DFT results

HfSnZr₂Te₈, free-standing 2D crystal / AM05 (remark: doubtful) / work function: 4.94 eV
Sc3InAl2N6 in C2, -3% uniaxial strain along [001] / DFT (r2SCAN) / electron effective mass: 0.48 electron masses
tetragonal SnGeSi₆ in P-42m, at 1.5 GPa / SevenNet-0 (machine-learned potential) (remark: without LO-TO splitting) / highest zone-center phonon: 411 cm⁻¹
Ga4Te2SeS in P3m1 / PBE+D3(BJ) / volume: 26.4 Å³ per atom
PtS2 in P-3m1 / PBE+D3(BJ) / elastic constant C44: 48.88 GPa
YNi2B2C in I4/mmm / DFT (r2SCAN) / volume: 10.7 Å³ per atom
hexagonal Y₂GaAlO₆ in P-6m2 / mBJ / hole mass (harmonic mean over directions): 1.473 m_e
TiMoSe₂Te₂, free-standing 2D crystal / PBEsol+SOC (remark: doubtful: it includes the strain energy of another functional's geometry) / formation energy: -0.57 eV per atom